Calculated properties

Within one-shot HSE06 on r2SCAN+rVV10 orbitals and geometries, a free-standing (111) slab of polar orthorhombic (Pca21) HfO2 with 5 cation layers (polar axis c, with 1 HF taken up on each face per 45 Å² cell) (remark: not checked against measurements; sensitive to the arrangement of H; the k-mesh can miss a band edge) is found to have an electron affinity (from the bulk band edge, polarization's positive face) of 1.17 eV and an electron affinity (from the bulk band edge, polarization's negative face) of 3.36 eV.
a free-standing (111) slab of polar orthorhombic (Pca21) Hf0.5Zr0.5O2 with 8 cation layers (polar axis c, Hf and Zr in alternate planes, with 1 × (OH⁻ added on the positive face and H⁺ added on the negative face) per 45 Å² cell) was studied in r2SCAN+rVV10 (remark: not checked against measurements; sensitive to the arrangement of H; the k-mesh can miss a band edge), where its electron affinity (from the bulk band edge, polarization's positive face) equals 2.54 eV and its electron affinity (from the bulk band edge, polarization's negative face) equals 1.75 eV.
Within one-shot HSE06 on r2SCAN+rVV10 orbitals and geometries, a free-standing (112) film of 8 cation layers cut from tetragonal (P42/nmc) ZrO2 (indexed on a 3.6 × 3.6 × 5.2 Å cell, with 2 × (O replaced by 2 F) on each face per 37 Å² cell) (remark: not checked against measurements; the k-mesh can miss a band edge) is found to have an electron affinity (from the bulk band edge, mean of both faces) of 4.38 eV.
a free-standing θ-Al2O3(001) slab (C2/m) with 6 cation layers (indexed on a 11.8 × 2.9 × 5.6 Å cell, at +2% biaxial strain, bare) was studied in HSE06 on r2SCAN+rVV10 geometries (remark: not checked against measurements; the k-mesh can miss a band edge), where its electron affinity (from the bulk band edge, mean of both faces) equals 4.21 eV.
a free-standing TiO2(101) thin film (rutile, P42/mnm, 6 cation layers) (2×1 cell, with 3 H2O taken up on each face per 50 Å² cell) was studied in one-shot HSE06 on r2SCAN+rVV10 orbitals and geometries (remark: not checked against measurements; sensitive to the arrangement of H; one-shot gaps come out too wide in this compound; the k-mesh can miss a band edge), where its electron affinity (from the bulk band edge, face with the higher vacuum level) equals 3.13 eV and its electron affinity (from the bulk band edge, face with the lower vacuum level) equals 3.05 eV.
Within one-shot HSE06 on r2SCAN+rVV10 orbitals and geometries, an isolated MgO(100) slab of 8 cation planes built from the B1 (Fm-3m) phase (at +2% biaxial strain, bare) (remark: not checked against measurements; the k-mesh can miss a band edge) is found to have an electron affinity (from the bulk band edge, mean of both faces) of -0.04 eV.
an isolated ZnO(100) slab of 4 cation planes built from the B1 (Fm-3m) phase (bare) was studied in HSE06 on r2SCAN+rVV10 geometries (remark: not checked against measurements; the k-mesh can miss a band edge), where its electron affinity (from the bulk band edge, mean of both faces) equals 3.19 eV.